DFT results

1. GaSrZn (P63/mmc), (11-20) facet, 6.8 Å thick layer: r2SCAN+SOC (remark: doubtful: it includes the strain energy of another functional's geometry) surface energy 0.92 J/m²
2. F3Li2Rb (I4/mmm), (100) facet, 7.7 Å thick layer: MS-B86bl (remark: doubtful: it includes the strain energy of another functional's geometry) surface energy 0.27 J/m²
3. Br2Pb3S2 (C2/m), (110) facet, 8.0 Å thick layer: DFT (LDA) (remark: doubtful: it includes the strain energy of another functional's geometry) surface energy 0.32 J/m²
4. CoCu2Pt2 (R-3m), (10-11) facet, 6.9 Å thick layer: DFT-PBEsol surface energy 2.13 J/m²